| compound | space group | case | measured | functional | result |
|---|---|---|---|---|---|
| P (phosphorus) | #166 | 6 GPa | P (black phosphorus, Cmce) at ambient pressure: electron mass 0.38 m_e (single crystal, cyclotron mass, field perpendicular to ab plane, 10.4 meV, cyclotron resonance) | HSE06+D3 | electron effective mass m* 0.21 m0 |
| Mn$_2$Ir | #227 | - | - | LDA (VWN) | electronic density of states near the Fermi level (within about 0.2 eV) 1.441 states/eV per atom; spin polarisation near the Fermi level 38.45 %; max. atomic spin moment m$_s$ 0.677 μB |